With r²SCAN+rVV10, we obtain for Fe substituting for Mn in FrRbMnF5 in Pmmm (1 in 4) a substitution energy of 1.13 eV.
Calculations on the Pb$_{\mathrm{Ta}}$ defect in hafnium zirconium tantalum silicide HfZrTaSi$_{6}$ in P2 (on 1 of 4 sublattice sites) with MACE-MPA-0 (machine-learned potential) yield a substitution energy of 4.12 eV.
Calculations on Nb substituting for Ta (site 2 of 2) in Ta3Ti2VC6 in P-1 (1 in 6) with AM05 (remark: doubtful: it includes the strain energy of another functional's geometry) yield a substitution energy of 0.18 eV.
With SevenNet-0 (machine-learned potential), we obtain for the Zn$_{\mathrm{Sn}}$ defect (site 1 of 2) in intermetallic CrPd$_{12}$Sn$_{3}$ in P4/mmm (on 1 of 6 sublattice sites) a substitution energy of 0.58 eV.
Calculations on the P$_{\mathrm{Se}}$ defect in W$_{2}$S$_{3}$Se in P3m1 (on 1 of 4 sublattice sites) with DFT-r2SCAN (remark: doubtful: it includes the strain energy of another functional's geometry) yield a substitution energy of 1.34 eV.
Calculations on the Mo$_{\mathrm{Al}}$ defect in chalcopyrite CuAlTe$_{2}$ (on 1 of 8 sublattice sites) with DFT-PBEsol (remark: doubtful) yield a substitution energy of 3.06 eV.
Calculations on the Mn$_{\mathrm{Ti}}$ defect (site 2 of 2) in titanium chromium nitride Ti$_{3}$CrN$_{4}$ in Pmmm (on 1 of 12 sublattice sites) with r²SCAN+rVV10 yield a substitution energy of 2.51 eV.
Calculations on the Sn$_{\mathrm{Zn}}$ defect (8-fold site) in intermetallic BaMg$_{6}$Zn$_{4}$ in P$\bar{6}$m2 (on 1 of 12 sublattice sites) with DFT-HSE06 yield a substitution energy of -0.63 eV.
Calculations on the Pt$_{\mathrm{Ni}}$ defect in magnesium nickel boride Mg$_{2}$Ni$_{3}$B in R$\bar{3}$m (on 1 of 12 sublattice sites) with rev-vdW-DF2 (remark: doubtful: it includes the strain energy of another functional's geometry) yield a substitution energy of -0.75 eV.
With SCAN+rVV10, we obtain for the Na$_{\mathrm{Nb}}$ defect in niobium sulfide NbS in P3m1 (on 1 of 18 sublattice sites) (remark: doubtful: it includes the strain energy of another functional's geometry) a substitution energy of -0.36 eV.
Calculations on Sb substituting for Hf in 1T-HfTe2 in P-3m1 (1 in 9) with r²SCAN+rVV10 (remark: doubtful) yield a substitution energy of 2.96 eV.
With DFT-r2SCAN, we obtain for Cl at the O position in Ba2LaRuO6 in R-3 (1 of 18 replaced) (remark: not the ground state) a substitution energy of 1.41 eV.
Calculations on the Zn$_{\mathrm{Nb}}$ defect (6-fold site) in niobium silicide Nb$_{3}$Si$_{2}$ in P4/mbm (on 1 of 18 sublattice sites) with rev-vdW-DF2 (remark: doubtful: it includes the strain energy of another functional's geometry) yield a substitution energy of 2.33 eV.
Calculations on the Bi$_{\mathrm{Ge}}$ defect in tin platinum germanide SnPtGe in F$\bar{4}$3m (on 1 of 8 sublattice sites) with r²SCAN+SOC (remark: doubtful: it includes the strain energy of another functional's geometry) yield a substitution energy of 0.90 eV.
Calculations on Cd substituting for In (8-fold site) in La3YIn4 in P4/mmm (1 in 16) with vdW-DF2 (remark: doubtful: it includes the strain energy of another functional's geometry) yield a substitution energy of 0.16 eV.
With DFT-PBEsol, we obtain for the Au$_{\mathrm{Mg}}$ defect in orthorhombic MgGeN$_{2}$ in Pna2$_{1}$ (on 1 of 8 sublattice sites) a substitution energy of 5.23 eV.